Computed values

Crystal, System, Functional, Remark, Result
amorphous indium gallium zinc oxide with an atomic ratio of In:Ga:Zn = 4:1:1, "O atom (bonded to 3 In and 1 Zn; 3.42 Å from the defect) at an O vacancy with one H 2.6 Å away (charge -1; as H on metal; the missing O was bonded to 3 In and 1 Zn; the metals nearest to the vacant site are Ga at 1.7 Å, In at 1.7 Å, In at 2.5 Å, In at 2.9 Å and Zn at 3.2 Å)", HSE06 on r2SCAN geometries, "such values missed their lab check; a learned potential made the glass; metals trap two of the electrons, and in HSE06 such forms are almost never as stable as charge +1", quadrupole coupling C_Q of ¹⁷O 2.22 MHz
amorphous In-Ga-Zn oxide (In:Ga:Zn = 5:1:6), "O atom (bonded to 2 In and 1 Ga at 1.85 to 2.10 Å), defect-free, quenched sample 7", HSE06 on r2SCAN geometries, such values missed their lab check; a learned potential made the glass, quadrupole coupling C_Q of ¹⁷O 6.08 MHz
amorphous ternary oxide containing indium and gallium in a mole ratio of 1 to 2, "O atom (bonded to 2 In and 2 Ga at 1.87 to 2.36 Å), sample 7, generated by quenching, no defect introduced", DFT-r2SCAN, such values missed their lab check; a learned potential made the glass, quadrupole coupling C_Q of ¹⁷O 2.39 MHz; field-gradient asymmetry η 0.84
amorphous indium gallium zinc oxide with an atomic ratio of In:Ga:Zn = 2:1:3, "O atom (bonded to 2 In and 2 Zn at 1.98 to 2.23 Å), sample 3, generated by quenching, no defect introduced", HSE06 on r2SCAN geometries, such values missed their lab check; a learned potential made the glass, quadrupole coupling C_Q of ¹⁷O -2.79 MHz
amorphous In-Zn oxide (In:Zn = 5:1), "O atom (bonded to 1 In and 3 Zn; 3.29 Å from the defect) at an O vacancy (charge +2; the missing O was bonded to 2 In and 1 Zn; nearest metals Zn at 2.1 Å, In at 2.5 Å, In at 2.5 Å, Zn at 2.6 Å and In at 3.4 Å)", LAK on r2SCAN geometries, such values missed their lab check; a learned potential made the glass, quadrupole coupling C_Q of ¹⁷O 1.12 MHz
amorphous Ga-Zn oxide (Ga:Zn = 1:1), "O atom (bonded to 1 Ga and 3 Zn; 3.33 Å from the defect) at interstitial H (charge +1; as a hydroxyl; nearest metals Zn at 2.5 Å, Ga at 2.5 Å, Ga at 2.5 Å, Ga at 2.6 Å and Zn at 2.8 Å)", HSE06 on r2SCAN geometries, such values missed their lab check; a learned potential made the glass; includes a lasting rearrangement of the glass, quadrupole coupling C_Q of ¹⁷O -3.44 MHz
Ga₂O₃ (amorphous), "O atom (bonded to 3 Ga; 2.55 Å from the defect) at an O vacancy (charge +2; the missing O was bonded to 4 Ga; nearest metals Ga at 2.1 Å, Ga at 2.1 Å, Ga at 2.3 Å, Ga at 2.4 Å and Ga at 3.1 Å)", LAK on r2SCAN geometries, such values missed their lab check; a learned potential made the glass, quadrupole coupling C_Q of ¹⁷O 5.12 MHz
amorphous In-Ga oxide (In:Ga = 3:1), "O atom (bonded to 4 In; 3.61 Å from the defect) at interstitial H (charge +1; as a hydroxyl; nearest metals Ga at 2.5 Å, In at 2.5 Å, In at 2.6 Å, In at 2.6 Å and In at 3.1 Å)", HSE06 on r2SCAN geometries, such values missed their lab check; a learned potential made the glass, quadrupole coupling C_Q of ¹⁷O 2.98 MHz